First-principles data

Compound & System & Theory & Bond angle θ(O-Al-O) [deg] \\
\hline
C-type Y$_{2}$O$_{3}$ & Hf-Al pair (Hf$_{\mathrm{Y}}$–Al$_{\mathrm{Y}}$), charge -1, C1 symmetry, atom: the defect's Al, with 2 O as neighbours & r2SCAN & 111 \\